Simulation summary

LaBiOSe2 (P4/nmm) | DFT-HSE06 | calculated E_gap 1.07 eV
Mn3Ni20P6 (Fm-3m) | DFT-r2SCAN | calculated E_gap 0.00 eV
LaCuSe2 (P21/c) | DFT-HSE06 | calculated E_gap 1.72 eV
CsKTe2 (P-62m) | r²SCAN+rVV10 | calculated E_gap 0.79 eV
Mg2PtSi2 (C2/m) | DFT-r2SCAN | calculated E_gap 0.00 eV
MgZnSn2(SO4)6 (R3) | r²SCANh | calculated E_gap 4.90 eV
Pd3Cu2 (P4/mmm) | DFT-r2SCAN | calculated E_gap 0.00 eV
HfCu4Al8 (I4/mmm) | DFT-r2SCAN | calculated E_gap 0.00 eV